Formula & Symmetry & System & Functional & Remark & Result \\
\hline
AlO$_4$W & Cmmm & $\mathrm{Si_{O}}$ defect (next to 1 Al and 2 W), Si doping level: 6.25% & r2SCAN+SOC & doubtful: the average over energy may be far from the value at the Fermi level itself, and can even change the other way & N(E) within ~0.4 eV of E$_F$ 0.077 states/eV per atom \\
(10$\bar{1}$0)-oriented BaBi$_3$Ti surface & P6$_3$/mmc & 19.5-Å-thick slab & HSE06 & - & calculated electronic band gap 0.00 eV \\
(100)-oriented Br$_2$HTl surface & I4/mcm & 3.7-Å-thick slab & HISS & - & ionization potential (IP) 7.29 eV \\
AuPt$_3$ & Cmmm & $\mathrm{Ag_{Au}}$ defect, sublattice concentration 1/8 & LDA & - & N(E) within ~0.4 eV of E$_F$ 1.170 states/eV per atom \\